Simulation summary

Formula & Case & Theory & Remark & Result \\
\hline
bare Ru(0001) & reaction Hf(NEtMe)4 → C12H31HfN4* + H* (by C-H scission; Hf(NEtMe)4 = tetrakis(ethylmethylamido)hafnium) at a full inhibitor layer of butanethiol (bound by BuSH → C4H9S* + ½ H2; 5.7 per nm²), 1.57 nm² cell & r2SCAN+rVV10 & not checked against measurements; from a constrained structure, not a true saddle & transition-state energy referenced to the reactants at infinite separation 5.18 eV; ΔE‡ (from the adsorbed state) 5.86 eV; inhibitor-induced shift in transition-state energy (inhibited minus uninhibited surface, each at its best site) 8.64 eV \\
amorphous SiO2 with 4.1 OH per nm² & reaction O-H* + HfCp(NMe2)3 → O-Hf(C5H5)(NMe2)2* + HNMe2 (HfCp(NMe2)3 = (cyclopentadienyl)tris(dimethylamido)hafnium) at a full inhibitor layer of 2,2,6,6-tetramethyl-3,5-heptanedione (enol) (bound by Hthd + OH* → C11H19O2* + H2O; 1.4 per nm²), 1.45 nm² cell & HSE06-D3(BJ)//r2SCAN+rVV10 & not checked against measurements; one patch of a glass that a learned potential made; the reference layer relaxed to a lower form; the slab has a lower form & transition-state energy referenced to the reactants at infinite separation 0.43 eV; ΔE‡ (from the adsorbed state) 1.35 eV; inhibitor-induced shift in transition-state energy (inhibited minus uninhibited surface, each at its best site) 2.09 eV; energy of the adsorbed products relative to the separated reactants 0.20 eV; reaction energy including product desorption, relative to the separated reactants -0.28 eV \\
bare W(110) surface & reaction HfCl4 → HfCl3* + Cl* at a full inhibitor layer of benzotriazole (bound by benzotriazole → C6H5N3*; 2.0 per nm²), less one molecule per cell,, 1.48 nm² supercell & rev-vdW-DF2//r2SCAN+rVV10 & not checked against measurements & transition-state energy referenced to the reactants at infinite separation -2.45 eV; ΔE‡ (from the adsorbed state) 0.42 eV; inhibitor-induced shift in transition-state energy (inhibited minus uninhibited surface, each at its best site) 0.16 eV; energy of the adsorbed products relative to the separated reactants -2.47 eV \\
amorphous Si3N4 with 4.3 NH2 and 4.3 NH per nm² & reaction N-H* + TiCl4 → N-TiCl3* + HCl at a full inhibitor layer of acetic acid (bound by AcOH + NH2* → C2H3O2* + NH3; 4.3 per nm²), less one molecule per cell,, 1.16 nm² cell & ωB97M-V//r2SCAN+rVV10 & not checked against measurements; its edge-sharing tetrahedra may be unusually reactive; one patch of a glass that a learned potential made; the slab has a lower form & transition-state energy referenced to the reactants at infinite separation -0.12 eV; ΔE‡ (from the adsorbed state) 1.40 eV; energy of the adsorbed products relative to the separated reactants -0.53 eV; reaction energy including product desorption, relative to the separated reactants -0.50 eV \\
amorphous Al$_2$O$_3$ with 7.2×10¹⁴ OH/cm² & reaction O-H* + MoO2Cl2 → O-MoO2Cl* + HCl at a full inhibitor layer of benzenethiol (bound by PhSH + OH* → C6H5S* + H2O; 2.7 per nm²), less one molecule per cell,, 1.11 nm² supercell & ωB97M-V//r2SCAN+rVV10 & not checked against measurements; one patch of a glass that a learned potential made; the slab has a lower form & transition-state energy referenced to the reactants at infinite separation 0.08 eV; ΔE‡ (from the adsorbed state) 1.34 eV; energy of the adsorbed products relative to the separated reactants -0.34 eV; reaction energy including product desorption, relative to the separated reactants -0.14 eV \\
amorphous HfO$_2$ with 6.7×10¹⁴ OH/cm² & reaction O-H* + HfI4 → O-HfI3* + HI at a full inhibitor layer of (dimethylamino)trimethylsilane (bound by SiMe3(NMe2) + H* → SiC3H9* + C2H7N; 2.5 per nm²), less one molecule per cell,, 1.19 nm² supercell & rev-vdW-DF2//r2SCAN+rVV10 & not checked against measurements; a higher saddle may lie on the way; a lower path may exist; one patch of a glass that a learned potential made; the top may be a constrained point on the way into the layer & transition-state energy referenced to the reactants at infinite separation -0.37 eV; inhibitor-induced shift in transition-state energy (inhibited minus uninhibited surface, each at its best site) 1.35 eV \\
bare Cu(111) & reaction MoO2Cl2 → MoO2Cl* + Cl* at a full inhibitor layer of ethanol (bound by EtOH → C2H5O* + ½ H2; 4.7 per nm²), less one molecule per cell,, 1.48 nm² cell & optB88-vdW//r2SCAN+rVV10 & not checked against measurements; the inhibitors move aside, over an unknown barrier & transition-state energy referenced to the reactants at infinite separation -1.26 eV; ΔE‡ (from the adsorbed state) 0.14 eV; inhibitor-induced shift in transition-state energy (inhibited minus uninhibited surface, each at its best site) -0.47 eV; energy of the adsorbed products relative to the separated reactants -1.39 eV \\
bare Mo(110) surface & reaction Mo(NtBu)2(NMe2)2 → Mo(NtBu)2(NMe2)* + NMe2* (Mo(NtBu)2(NMe2)2 = bis(tert-butylimido)bis(dimethylamido)molybdenum) at a full inhibitor layer of acetic acid (bound by AcOH → C2H3O* + O* + ½ H2; 3.9 per nm²), 1.54 nm² supercell & r2SCAN+rVV10 & not checked against measurements; from a constrained structure, not a true saddle & transition-state energy referenced to the reactants at infinite separation 1.03 eV; ΔE‡ (from the adsorbed state) 2.04 eV; inhibitor-induced shift in transition-state energy (inhibited minus uninhibited surface, each at its best site) 5.68 eV \\